compound	system	method	remark	filled Kohn-Sham defect level relative to the conduction band minimum (charge -1, as a hydroxyl beside two trapped electrons) [eV]
interstitial H in a-InGaZnO<sub>4</sub> cooled at a rate of 270 K ps⁻¹	mean over sites	HISS	a learned potential made the glass; not checked against measurements; leaves out levels buried in the valence band, so may be too shallow; some of its traps are shallow in r2SCAN, and may ionise in a larger cell	-1.47